Simulation summary

Crystal & Symmetry & Functional & Result \\
\hline
Ni6GaGe & Fm-3m & r2SCAN & plasma energy 2.83 eV; r.m.s. Fermi speed 2.27 ×10⁵ m/s; product of electrical resistivity ρ and carrier mean free path λ 17.1 ×10⁻¹⁶ Ω m²; spin polarization P of the electric current 12 % \\
Na$_5$OsO$_4$N & Cmcm, #63 & r2SCAN & hole effective mass along the c axis 3.8 m0; a-axis hole effective mass 43 m0 \\
GdCBr & C2/m, #12 & r2SCAN+rVV10 & C11 80.6 GPa; C12 15.6 GPa; C13 17.0 GPa; C22 104 GPa; C23 15.1 GPa; C33 39.0 GPa \\
Am$_2$Ti$_2$O$_5$S$_2$ & I4/mmm, #139 & r2SCAN & magnetization M 1.09 μB/atom \\